Simulation summary

According to DFT (PBEsol), the Ag_Cu defect in LaCuGa3 (I4mm) (1 of 5 replaced) has a unit cell dimension a of 4.270 angstrom, a c-axis length of 10.36 angstrom, a mean dopant-site bond length (CN = 5) of 2.544 angstrom and a ΔV_atom/V_atom of 1.683 %.
At the DFT (PBE) level, Zr substituting for Sc (site 1 of 2) in Sc4InN5 (R-3m) (25% Zr) shows a unit cell dimension a of 3.238 angstrom, a c-axis length of 39.59 angstrom, a mean dopant-site bond length (CN = 6) of 2.271 angstrom and a ΔV_atom/V_atom of 1.259 %.
According to DFT (PBE), the Mn_Ru defect in RuSbAs (Pmn21) ((010) biaxial strain ε∥ = -1% (ordered-cell indexing), 12.5% Mn) has a unit cell dimension a of 3.092 angstrom, a cell length b of 6.534 angstrom, a c-axis length of 5.693 angstrom, a mean dopant-site bond length (CN = 6) of 2.574 angstrom and a ΔV_atom/V_atom of 0.086 %.
According to DFT (PBEsol), GeTiO4 (P321) has a unit cell dimension a of 5.301 angstrom, a c-axis length of 9.566 angstrom, a mass density of 2.632 g cm⁻³, a mean NN distance of 1.769 angstrom and a mean separation ⟨d⟩ between germanium and its 4 closest neighbors of 1.749 angstrom.